Interstitial H in ErCoGa in Pnma was studied in DFT (PBEsol) (remark: 4f moments left out), where its binding energy of one added H atom equals 0.47 eV, its volume that one added H atom takes up equals 2.0 Å³ and its change of the cell's net moment with one H atom added equals 0.00 μB.
A hydrogen interstitial defect in Cu7Zn5 in P-1, no. 2 was studied in r2SCAN meta-GGA, where its binding energy of one added H atom equals -0.60 eV, its volume that one added H atom takes up equals 2.9 Å³ and its change of the cell's net moment with one H atom added equals 0.00 μB.
Interstitial H in Sc2C in P-3m1 was studied in r2SCAN meta-GGA, where its binding energy of one added H atom equals 1.04 eV, its volume that one added H atom takes up equals 0.0 Å³ and its change of the cell's net moment with one H atom added equals 1.05 μB.
Interstitial H in AlHf4N3 in P63/mmc was studied in r2SCAN meta-GGA, where its binding energy of one added H atom equals -0.04 eV, its volume that one added H atom takes up equals 0.2 Å³ and its change of the cell's net moment with one H atom added equals 0.00 μB.
A hydrogen interstitial defect in ordered Mg0.2Zn0.8Te in P3m1, no. 156 was studied in r2SCAN+rVV10, where its binding energy of one added H atom equals -1.79 eV, its volume that one added H atom takes up equals 0.7 Å³ and its change of the cell's net moment with one H atom added equals 1 μB.
Within r2SCAN meta-GGA, a hydrogen interstitial defect in Cu10MgSr in Pmmm, no. 47 is found to have a binding energy of one added H atom of 0.13 eV, a volume that one added H atom takes up of 2.5 Å³ and a change of the cell's net moment with one H atom added of 0.00 μB.
Within r2SCAN meta-GGA, interstitial H in Zr3C2N in P-3m1 (remark: in a cell of 18 atoms) is found to have a binding energy of one added H atom of -1.13 eV and a volume that one added H atom takes up of 2.4 Å³.
A hydrogen interstitial defect in keatite (O2Si) was studied in r2SCAN meta-GGA, where its binding energy of one added H atom equals -2.39 eV, its volume that one added H atom takes up equals -3.0 Å³ and its change of the cell's net moment with one H atom added equals 1 μB.
Within r2SCAN meta-GGA, a hydrogen interstitial defect in CHf4O in P21/c, no. 14 is found to have a binding energy of one added H atom of 0.61 eV, a volume that one added H atom takes up of 1.4 Å³ and a change of the cell's net moment with one H atom added of 0.00 μB.
Within revTPSS, a hydrogen interstitial defect in khatyrkite (Al2Cu) (remark: in a cell of 12 atoms) is found to have a binding energy of one added H atom of -0.33 eV and a volume that one added H atom takes up of 5.2 Å³.
Interstitial H in Pd4SnAs in Pnma was studied in r2SCAN meta-GGA, where its binding energy of one added H atom equals -0.66 eV, its volume that one added H atom takes up equals 4.2 Å³ and its change of the cell's net moment with one H atom added equals 0.00 μB.
Within r2SCAN meta-GGA, interstitial H in HoNiHg in Cmcm (remark: 4f moments left out) is found to have a binding energy of one added H atom of 0.38 eV, a volume that one added H atom takes up of 2.4 Å³ and a change of the cell's net moment with one H atom added of 0.00 μB.